First-principles data

crystal & space group & method & remark & formation energy [eV/atom] & experiment \\
\hline
ScZr$_{3}$N$_{4}$ & Cmmm, no. 65 & PET-OMat-S (machine-learned potential) & - & -1.88 & - \\
MgCd2P2 & P-3m1 & GGA-PBEsol & - & -0.22 & - \\
RaBe$_{2}$AsP & Cmcm, no. 63 & BEEF-vdW & - & -0.60 & - \\
Ca3SiO5 & P-43m & MACE-MPA-0+D3(BJ) (machine-learned potential) & - & -3.21 & Ca3SiO5 (phase not stated): formation enthalpy = -688.4 kcal/mol (298 K) \\
Ta3Rh & Fm-3m & GGA-PBEsol & - & -0.22 & - \\
WAg3 & Pmmm & SCAN & doubtful: it includes the strain energy of another functional's geometry & 0.65 & - \\
La$_{4}$SeS$_{3}$Po$_{2}$ & Cm, no. 8 & GGA-PBEsol & - & -1.90 & - \\
La$_{2}$ZnCu$_{3}$ & Pmm2, no. 25 & PET-OMat-S (machine-learned potential) & - & -0.26 & - \\